Computed values

Within PET-OMAD-S (machine-learned potential), tetragonal LaZnAl2Ge (space group I4mm) is found to have a lowest zone-centre optic mode frequency (negative when imaginary) of 83.54 cm-1.
CrMoO6 (space group P4/mmm) was studied in SevenNet-l3i5 (machine-learned potential), where its lowest zone-centre optic mode frequency (negative when imaginary) equals -435.4 cm-1.
tetragonal MnPd2Pt9 (space group P4/mmm) was studied in PBEsol, where its lowest zone-centre optic mode frequency (negative when imaginary) equals 57.95 cm-1.
Re2SiGe (space group P21) was studied in SevenNet-0 (machine-learned potential), where its lowest zone-centre optic mode frequency (negative when imaginary) equals 56.64 cm-1.
Within PBEsol, rhombohedral CsKInBi (space group R3m) is found to have a lowest zone-centre optic mode frequency (negative when imaginary) of 45.29 cm-1.
Within PET-OMat-S (machine-learned potential), hexagonal PtCo5 (space group P-62m) is found to have a lowest zone-centre optic mode frequency (negative when imaginary) of 142.8 cm-1.
cubic CsNa2P (space group Fm-3m) was studied in PET-OMat-S (machine-learned potential), where its lowest zone-centre optic mode frequency (negative when imaginary) equals 72.80 cm-1.
Within MACE-MPA-0 (machine-learned potential), cubic RuPd3 (space group Pm-3m) is found to have a lowest zone-centre optic mode frequency (negative when imaginary) of 118.3 cm-1.
Within PBEsol, rhombohedral Rb3SbSeTe3 (space group R3m) is found to have a lowest zone-centre optic mode frequency (negative when imaginary) of 27.63 cm-1.
monoclinic CdZnSnO4 (space group P2/m) was studied in MACE-MPA-0 (machine-learned potential), where its lowest zone-centre optic mode frequency (negative when imaginary) equals 37.49 cm-1.
Within r2SCAN, trigonal InBN2 (space group P-3m1) (remark: doubtful: it relaxed to a cell whose proportions differ from the given one's by over 8%) is found to have a lowest zone-centre optic mode frequency (negative when imaginary) of -465.3 cm-1.
Within MACE-MPA-0 (machine-learned potential), tetragonal ZrNbGe (space group P4/nmm) is found to have a lowest zone-centre optic mode frequency (negative when imaginary) of 99.83 cm-1.
Within PET-OMat-S (machine-learned potential), trigonal Hf3NbZn8 (space group P3m1) is found to have a lowest zone-centre optic mode frequency (negative when imaginary) of 75.62 cm-1.
Within PET-OMAD-S (machine-learned potential), rhombohedral KLiTlBi (space group R3m) is found to have a lowest zone-centre optic mode frequency (negative when imaginary) of 72.68 cm-1.
monoclinic Ag2ZnSi2 (space group C2/m) was studied in PBEsol, where its lowest zone-centre optic mode frequency (negative when imaginary) equals 47.72 cm-1.
LiHfCoGe (space group F-43m) was studied in PBEsol, where its lowest zone-centre optic mode frequency (negative when imaginary) equals 187.8 cm-1, its mean high-frequency relative permittivity equals 19.27, its isotropically averaged refractive index n(λ → ∞) equals 4.389 and its Δn (ne − no) equals 0.000.
Within PET-OMAD-S (machine-learned potential), tetragonal Sr2Ca2Sb2S (space group I4/mmm) is found to have a lowest zone-centre optic mode frequency (negative when imaginary) of 48.81 cm-1.
Within PBEsol, AgSbTe (space group Pnma) is found to have a lowest zone-centre optic mode frequency (negative when imaginary) of 16.39 cm-1.
Within PET-OMat-S (machine-learned potential), orthorhombic Fe5Pt6Pd (space group Cmmm) is found to have a lowest zone-centre optic mode frequency (negative when imaginary) of 68.34 cm-1.
orthorhombic AlZrSc5Sn (space group Amm2) was studied in MACE-MPA-0 (machine-learned potential), where its lowest zone-centre optic mode frequency (negative when imaginary) equals 100.0 cm-1.
orthorhombic Ga2Al2B3N7 (space group Imm2) was studied in PBEsol, where its lowest zone-centre optic mode frequency (negative when imaginary) equals 117.9 cm-1, its mean high-frequency relative permittivity equals 5.119 and its isotropically averaged refractive index n(λ → ∞) equals 2.263.
Within SevenNet-0 (machine-learned potential), tetragonal TaRhCoCd (space group I-4m2) (remark: doubtful: it relaxed to a cell whose proportions differ from the given one's by over 8%) is found to have a lowest zone-centre optic mode frequency (negative when imaginary) of 78.83 cm-1.
Within PET-OMat-S (machine-learned potential), tetragonal TaNbCo2Si4 (space group P-4m2) is found to have a lowest zone-centre optic mode frequency (negative when imaginary) of -122.0 cm-1.
Within SevenNet-l3i5 (machine-learned potential), BaPd2Cd (space group Pmmn) is found to have a lowest zone-centre optic mode frequency (negative when imaginary) of 41.25 cm-1.